DFT results

| crystal | symmetry | system | method | remark | Fermi-contact hyperfine coupling a for silicon-29 [MHz] | anisotropic ²⁹Si hyperfine constant b (A∥ = a + 2b) [MHz] |
|---|---|---|---|---|---|---|
| diamond cubic Si | Fd-3m | Pt on Si's site next to interstitial H, charge 0, spin 1/2, about Cs symmetry, nucleus: Si with 3 Si at 2.33 to 2.38 Å, 1 H at 2.35 Å and 1 Pt at 2.37 Å, 2.37 Å from the atom with the most spin, mean of 2 alike | DD-PBE0 on HSE06 geometries | the isotropic part lacks core polarization | -47.7 | -18.1 |